Computed values

* monoclinic ZrO2 (P21/c), Cr on Zr's site, charge +1, spin 1/2, about C1 symmetry, nucleus: Zr with 7 O at 2.06 to 2.31 Å, 3.33 Å from the atom with the most spin: r2SCAN on HSE06 geometries (remark: not checked against measurements) ⁹¹Zr quadrupole coupling constant CQ -32.3 MHz